First-principles data

gaseous Hf(NMe2)3(OSiH3), name: tris(dimethylamido)(siloxo)hafnium by binary-encounter-Bethe (BEB) theory on Hartree-Fock orbitals with an ωB97M-V threshold (remark: not checked against measurements) → total electron-impact ionization cross section Q_ion(50 eV) 30.5 Å², total electron-impact ionization cross section Q_ion(70 eV) 32.5 Å², total electron-impact ionization cross section Q_ion(100 eV) 31.8 Å², total electron-impact ionization cross section Q_ion(200 eV) 25.4 Å², total electron-impact ionization cross section Q_ion(500 eV) 15.0 Å², total electron-impact ionization cross section Q_ion(1000 eV) 9.09 Å²
NH₃* → NH₂* + H* on Cp-precovered Ir(111) (1.9 Cp/nm²), periodic surface cell of 1.61 square nanometres by r2SCAN+rVV10//rev-vdW-DF2 (remark: not checked against measurements; the layer rearranges into a lower form than its reference; the layer has a lower arrangement that the search missed) → reaction energy for separately adsorbed reactants and products 0.19 eV
BN (#216), vacancy–C complex (V_B–C_N), charge -2, C3v symmetry, atom: the defect's C, with 3 B as neighbours by DFT-r2SCAN → largest eigenvalue of the on-site force-constant matrix (all other atoms held fixed) 42.3 eV/Å², intermediate principal value of the onsite force-constant tensor Φii (all other atoms clamped) 41.5 eV/Å², self-force constant along the softest principal axis with the rest of the lattice frozen 15.1 eV/Å²
GaN, Ru replacing Ga, charge -1, spin 2, about Cs symmetry, nucleus: Ga with 4 N at 1.95 Å, 5.22 Å from the atom with the most spin by DFT-HSE06 (remark: the ground state is unsure; the isotropic part lacks core polarization) → isotropic hf interaction constant a of ⁶⁹Ga 4.94 MHz, Ga-69 dipolar hyperfine constant A_dip (A∥ = A_iso + 2A_dip) 0.38 MHz
formation of Co(CO)₃* and NO* from Co(CO)₃(NO)* on the Co/Si-terminated (100) facet of CoSi already carrying 13.7 Si adatoms per nm², periodic surface cell of 1.17 square nanometres by harmonic transition-state theory on optB88-vdW//rev-vdW-DF2 (remark: the same calculation in rev-vdW-DF2 missed its lab check on clean surfaces' barriers; an adsorbed state may be short-lived; the surface itself rearranges; may be too fast, as any rise to the separated fragments isn't counted) → log10 of the rate constant of the forward reaction in s⁻¹ at 200 °C 10.5, log10 of the rate constant of the forward reaction in s⁻¹ at 300 °C 11.0, log10 of the rate constant of the forward reaction in s⁻¹ at 400 °C 11.3
gas-phase dissociative ionization e⁻ + AsMe2(NHtBu) → AsMe(NHtBu)⁺ + CH3 + 2 e⁻ by ωB97M-V//ωB97X-D3(BJ) (remark: not checked against measurements) → minimum energy thermochemically required for the reaction at 0 K 8.92 eV
NiF₂ surface with (110) orientation, reaction NiI* + F* + HI(g) → NiI2* + HF(g) at a top Ni atom (originally bonded to 5 F), in-plane supercell area: 1.20 nm2 by RPBE//r2SCAN+rVV10 (remark: not checked against measurements) → reaction energy of the ligand uptake step 0.51 eV
amorphous InGaZnO4 of low density (5.53 g/cm³), O atom (neighbours Zn at 1.88 Å (which has 3 O), Ga at 1.90 Å (4 O), Zn at 1.99 Å (4 O), In at 2.21 Å (6 O)), defect-free, quenched sample 5, 1 eV broadening, energy scale calibrated to ZnO's measured peak by r2SCAN with a full core hole (remark: such values missed their lab check; a learned potential made the glass) → leading-edge position of the O K-edge XAS at σ_abs = 0.25 Mb 532.58 eV, O K-edge absorption centroid position in the 528–548 eV window 538.76 eV, E_peak (O K-edge XAS, peak 1 of 4) 535.2 eV, O K-edge XAS peak position (peak 2 of 4) 538.2 eV, E_peak (O K-edge absorption, peak 3 of 4) 540.9 eV, energy of the 4th of 4 peaks in the oxygen K-edge X-ray absorption spectrum 545.9 eV
Si₂CN₄ (#41), Mo replacing C by G0W0@r2SCAN + r2SCAN relaxation energies (remark: less sure for a partly filled d or f shell; a charge may not be stable; an unsure finite-size correction; the carriers may be the host's own; the host's gap may be too narrow; not converged with the cell's size; not checked against measurements) → (-4/-3) defect level above the top of the valence band 6.48 eV
reaction Ru(Me-amd)2(CO)2* + O* → Ru(CH3NC(CH3)NCH2)(Me-amd)(CO)2* + OH* on Ru(0001), Me-amd: N,N'-dimethylacetamidinate by harmonic transition-state theory on r2SCAN+rVV10//rev-vdW-DF2 (remark: the same calculation in rev-vdW-DF2 missed its lab check on barriers; the barrier may be far too high, as the path may not begin at the reactant's lowest pose) → common logarithm of the rate constant of the forward reaction in s⁻¹ per site, at 200 °C and unit coverages -0.9, common logarithm of the rate constant of the forward reaction in s⁻¹ per site, at 300 °C and unit coverages 1.5, common logarithm of the rate constant of the forward reaction in s⁻¹ per site, at 400 °C and unit coverages 3.2, log₁₀(k_−1/s⁻¹), reverse step, per site with θ = 1 for each reacting adsorbate, T = 300 °C 3.9
β-Si3N4 (P63/m), P on Si's site next to interstitial O, charge 0, Cs symmetry, atom: the defect's O, with 1 P, 9 N and 2 Si as neighbours by DFT-r2SCAN → Einstein wavenumber ν̃_E in the stiffest direction with the remaining atoms held fixed 988 cm⁻¹, single-atom vibrational frequency along the axis of intermediate stiffness with all other atoms frozen 418 cm⁻¹, Einstein-oscillator wavenumber ν̃_E for one atom vibrating along its axis of smallest force constant in an otherwise rigid lattice 296 cm⁻¹
HCl adsorbed on Si-terminated NiSi2(111) precovered with 7.8 H per nm², 1.15 nm² cell by r2SCAN+rVV10//rev-vdW-DF2 (remark: the same calculation in rev-vdW-DF2 missed its lab check on clean surfaces) → adsorption energy E_ads (negative = bound) -0.17 eV, adsorption energy relative to that on the clean surface (positive = destabilized) 0.02 eV
amorphous SiO₂ with 4.1 OH groups/nm², surface O atom (bonded to Si, and to W of the adsorbate; 0.5 Å below the adsorbate-free surface's top heavy atom; one of 2 alike) beside the adsorbed product of the step O-H* + O-WCl5* → (O)2WCl4* + HCl (earlier: WCl6 binds at O-H and loses Cl as HCl), adsorbed at an areal density of 0.69/nm² by r2SCAN on r2SCAN+rVV10 geometries (remark: one small patch, and a learned potential made the glass; the surface is metastable, as it has a lower form; the product may have lower forms) → ground-state Bader charge of O -1.29 e, Bader atomic charge q(O) in the core-hole final state, hole charge counted -0.81 e, full span of initial-state O 1s XPS shifts within the set of like atoms (highest − lowest) 0.12 eV
non-crystalline TiSi₂O₆, one HCl molecule, at one cell's bottleneck, in a ring of 1 Ti, 7 Si and 8 O atoms, centred 1.76 Å from the nearest atom of the undisturbed glass, closest contact H to O 1.69 Å by r2SCAN+rVV10 (remark: not checked against measurements; a learned potential made the glass; bonds of the glass change; for the intact gas, which may also react with the glass; counted from a lower form of the glass) → energy barrier for permeation from the gas phase to the highest saddle point on the most favourable path through the glass 2.26 eV, diffusion activation energy ED (maximum along the most favourable pathway through the glass, measured from the most stable site) 2.55 eV, permeation-barrier zero-point correction ΔE_ZPE 0.09 eV
gallium zinc oxide (amorphous, 1 Ga per 1 Zn), Zn atom (bonded to 4 O; to 3 O without the defect; 3.19 Å from the defect) at an O vacancy (charge +2; the missing O was bonded to 2 Ga and 1 Zn; nearest metals Zn at 1.8 Å, Ga at 2.0 Å, Ga at 2.4 Å, Ga at 3.0 Å and Zn at 3.2 Å) by DFT-r2SCAN (remark: not checked against measurements; a learned potential made the glass; without the cell's charged background, about 0.2 eV higher per unit of positive charge; with the core hole its sign may differ) → Zn 1s BE shift (initial state only) vs. mean Zn BE of the defect-free film 0.52 eV, initial-state ΔBE(Zn 1s) vs. the same atom without the defect -0.11 eV
adsorbate-free α-Al₂O₃(11̄02), ordered monolayer of the phosphonic acid C12H27O3P (R-PO(OH)2 → RPO3H* + H*, R = dodecyl, H* on a surface anion), 2.74 × 10¹⁴ molecules/cm², 2 per cell by rev-vdW-DF2 (remark: this kind of calculation missed its lab check; such tilts were far too large; protons moved, so the layer isn't quite the equation's product) → tail tilt ⟨θ⟩ from the surface normal 60.5 degrees
uncovered monoclinic HfO₂(1̄11), reaction ZrCp(NMe2)3 → Zr(C5H5)(NMe2)2* + NMe2* (dissociative adsorption), 1.31 nm² simulation cell by ωB97M-V//r2SCAN+rVV10 (remark: not checked against measurements; a more strongly bound state lies off this path) → adsorption energy before reaction (negative if bound) -3.16 eV
the product complex of the gas-phase ligand exchange BH(CH3)2 + BH3 → BH2CH3 + BH2CH3, singlet by ωB97X-D3(BJ) → r(B–C) of the scissile bond 2.95 Å, B-C Mayer bond order (bond broken by the reaction) 0.00, r(B–H) of the scissile bond 1.32 Å, B-H Mayer bond order (bond broken by the reaction) 0.47, d(B–H) for the bond formed by the reaction 1.32 Å, B-H Mayer bond order (bond formed by the reaction) 0.47
VSi₂ (#180), free-standing (101̄1) slab, 1.07 nm thick,, 23 atomic planes, both surfaces truncated at the Si plane 0.60 Å above the next Si plane by PBEsol on rescaled r2SCAN geometries (remark: functionals differ widely on its moments) → Fermi-level DOS per atom 0.692 states/(eV atom)
a-InGaZnO (In:Ga:Zn = 1:2:1), O atom (bonded to 2 In and 1 Ga; 3.31 Å from the defect) at interstitial H (charge +1; as a hydroxyl; nearest metals In at 2.6 Å, Zn at 2.7 Å, In at 2.8 Å, Zn at 2.9 Å and In at 3.0 Å) by LAK on r2SCAN geometries (remark: such values missed their lab check; a learned potential made the glass) → nuclear quadrupole coupling constant C_Q of ¹⁷O 5.07 MHz
clean Al(111), N atom (bonded to 4 Al of the surface) of reacted NF3 (split into N (on Al) and 3 × F (on Al)), adsorbed at an areal density of 0.91/nm² by PBEsol ΔSCF on r2SCAN+rVV10 geometries (remark: its lab check passed, but had no case like this; other products may be lower) → N 1s core-level binding energy relative to EF (calibrated against one experimental peak) 396.72 eV
InN, C replacing N by DFT-HSE06 (remark: an unsure finite-size correction; unreliable, as a larger cell changes the relaxation energy greatly; this method missed its lab check on levels) → relaxation energy for hole capture in charge state -1 0.30 eV
AlH(CH₃)₂F* + RuF₄* → Ru(CH₃)F₄* + AlH(CH₃)F* on RuAl(110) (Al/Ru termination) by optB88-vdW//rev-vdW-DF2 (remark: the same calculation in rev-vdW-DF2 missed its lab check; only an estimate, as no saddle converged) → reaction barrier referenced to the separately adsorbed reactants 1.02 eV
MgO, Co replacing Mg, net magnetization 0 μB (q = +1), 1 μB (q = 0), metastable geometry for q = 0 by DD-r2SCAN + one-dimensional multiphonon theory with HSE06 coupling (remark: the spin is unsure; a lower electronic state was found; a real capture probably passes through an excited state; other routes probably dominate; depends on where the coupling is taken; such values missed their lab check badly, and real capture can be far faster) → direct non-radiative multiphonon capture cross-section for holes at 300 K, defect initially in charge state 0 4.9e-22 cm²
ZrSiO₄ (#141), Al replacing Si, charge +1, spin 1, about C2 symmetry, nucleus: O with 1 Si at 1.63 Å and 2 Zr at 2.15 to 2.28 Å, 2.78 Å from the atom with the most spin, mean of 2 alike by DD-PBE0 on HSE06 geometries (remark: a lower, rearranged state exists) → a_iso(¹⁷O) -1.73 MHz, anisotropic part b of the ¹⁷O hyperfine interaction (A∥ = a_iso + 2b) -2.19 MHz, e²qQ/h for ¹⁷O -2.55 MHz, Voronoi spin population of the atom 0.022 electrons
the first intermediate in the aqueous cleavage of the Si-O bond of SiF-O at a corner of the prism Si6O9, on the edge between its two triangles, whose other corners bear H (a cluster model of SiO2) by water (helped by H3PO4), 3 further explicit waters, etchant at 1 mol/L, associative path; at this point: adduct by ωB97M-V/SMD//B3LYP-D4 → Wiberg bond index of the Si–O bond to the leaving group 0.67, central Si atomic charge (IAO) 1.95 e, IAO partial charge of the leaving oxygen atom -1.00 e
polar orthorhombic (Pca21) HfO2 with Ho on 12.5% of the cation sites and compensating vacancies on 3.12% of the O sites, stress-free, one quasi-random Hf28Ho4O62 cell by DFT-HSE06 (remark: not checked against measurements) → BH 203 GPa, GH 93 GPa
wurtzite-phase Al₀.₆₇Sc₀.₃₃N (0001) layer between two grounded Si-terminated NiSi₂ (111) contacts, 8 cation planes thick, ordered alloy with zigzag chains of the rarer cation, fluorite-type NiSi2 strained to fit the film, abrupt single-domain model, polarized from bottom to top, with one N vacancy in the outermost layer at the top interface, one per 83 Å², neutral cell, planes counted from the interface that the polarization points away from by r2SCAN+rVV10 (remark: not checked against measurements) → avg. cation Bader charge, cation plane no. 7 2.22 e, avg. cation Bader charge, cation plane no. 8 2.08 e
monoclinic ZrO₂, C–C complex (C_O–C_O), charge -1, spin 1/2, on the O site with 4 Zr at a mean 2.21 Å and the O site with 3 Zr at a mean 2.09 Å, about C1 symmetry, nucleus: Zr with 6 O at 2.03 to 2.51 Å and 1 C at 2.26 Å, 2.26 Å from the atom with the most spin by r2SCAN on HSE06 geometries (remark: hardly checked against measurements for such a metal; this charge is never the stable one; the orbital term is left out, and may be large; the isotropic part lacks core polarization; in a test radical the isotropic part was over 25% off the all-electron value) → b(⁹¹Zr) (axial hf coupling, A∥ = a + 2b) 3.28 MHz
Mn migration along the Σ5 (210)[001] symmetric tilt grain boundary in fcc Rh by DFT-PBEsol (remark: the same calculation in r2SCAN missed its lab check) → energy penalty for substitutional occupancy by Mn relative to its most stable state there 0.00 eV, excess energy of the Mn_Rh–V_Rh defect complex over the most favorable Mn state there 1.33 eV, excess energy of interstitial or interstitialcy Mn over the most favorable Mn state there 0.60 eV
gas-phase conversion of Sb(N(CH₃)₂)3 to Sb(N(CH₃)₂)2(SiH₃) by SiH₄ with elimination of HN(CH₃)₂ by ωB97X-D3(BJ) → Sb-Si distance (new bond, first product) 2.55 Å, Sb-Si Mayer BO (bond formed, product 1) 0.99, partial atomic charge (Hirshfeld) on Sb in product 1 0.31 e, r_H–N (new bond in product 2) 1.01 Å, Mayer bond order (MBO) of the newly formed H–N bond in the second product 0.98
reaction Al(N(CH3)2)3* → Al(N(CH3)2)2* + N(CH3)2* on Al-terminated θ-CuAl2(001) precovered with 2.2 Me-amd per nm², 1.83 nm² cell, Me-amd: N,N'-dimethylacetamidinate by optB88-vdW//rev-vdW-DF2 (remark: the same calculation in rev-vdW-DF2 missed its lab check on clean surfaces' barriers; the layer has a lower arrangement that the search missed; the layer rearranges into a higher form than its reference, and a lower one may exist) → transition-state destabilisation relative to the clean surface, both energies referenced to the gas (positive = less stable) 0.98 eV